Calculated properties

With optB86b-vdW, we obtain for the (100) surface of La2NTe [P4/nmm] (9.4 Å film) a density of states within about 0.2 eV of the Fermi energy of 0.758 states/eV per atom.
With GGA-PBEsol, we obtain for CaNiSi3 [No. 107] a density of states within about 0.4 eV of the Fermi energy of 0.281 states/eV per atom.
Calculations on NaSr4Ta3O12 [No. 229] with r²SCAN yield an average electron effective mass of 0.77 m0.
With r²SCAN, we obtain for a (001)-oriented surface of Sr3Ca4 [No. 139] (15.1-Å-thick slab) an average nearest-neighbour interatomic distance of 3.920 Å, a slab thickness between the outermost nuclei of 13.26 Å and a smallest interatomic separation of 3.830 Å.
With GGA-PBEsol, we obtain for La2Pd3Zn6 [No. 189] a minimum optical phonon frequency ω_min at the Γ point (imaginary modes negative) of 65.12 cm-1.
With BLYP, we obtain for Pt substituting for Ni (14-fold site) in Ni2Ge [P63/mmc] (1 in 24) a density of states within about 0.4 eV of the Fermi energy of 0.555 states/eV per atom.
Calculations on a (100)-oriented surface of Cs2RbNbOF5 [No. 107] (6.6-Å-thick slab) with HSE yield a calculated bandgap energy of 0.00 eV.
With r²SCAN+rVV10, we obtain for a manganese atom occupying a silver lattice site (Mn(Ag)) in NaAg3TiTe4 [No. 215] (1/12 substitution) a total spin magnetic moment of the cell of 4 Bohr magnetons and a highest spin moment of any atom of 4.264 Bohr magnetons.
With BEEF-vdW, we obtain for neutral interstitial hydrogen (H(i)) in WRuNi2 [No. 123] (32-atom supercell, elemental reference states) (remark: doubtful: it includes the strain energy of another functional's geometry) a defect formation energy of 0.60 eV.
Calculations on Mn2Pt5Zn [No. 55] with GGA-PBEsol yield a minimum optical phonon frequency ω_min at the Γ point (imaginary modes negative) of 48.95 cm-1.
Calculations on a neutral tungsten-on-niobium antisite (W(Nb)) in NbW3 [No. 131] (Nb-rich environment, 32 atoms per supercell) with HSE (remark: doubtful: it includes the strain energy of another functional's geometry) yield a defect formation energy of 0.06 eV.
With r²SCAN+SOC, we obtain for a (110)-oriented surface of Au6Ag2Ge [No. 65] (13.8-Å-thick slab) a WF of 4.92 eV.
With HSE, we obtain for Gd3Pd3Cd2Sn [Amm2] a mean atomic volume of 22.3 Å^3/atom.
Calculations on YRh2Ga2 [No. 129] with r²SCAN yield a mean atomic volume of 17.7 Å^3/atom.
With r²SCAN, we obtain for a neutral nickel-on-gallium antisite (Ni(Ga)) in Fe6NiGaN2 [No. 225] (40 atoms per supercell) a density of states within about 0.4 eV of the Fermi energy of 0.766 states/eV per atom, a spin polarization near EF of -71.74 %, a total spin magnetic moment of the cell of 64.14 Bohr magnetons and a highest spin moment of any atom of 2.569 Bohr magnetons.
Calculations on TaW3SSe7 [No. 156] with HSE yield a density of states within about 0.4 eV of the Fermi energy of 0.167 states/eV per atom.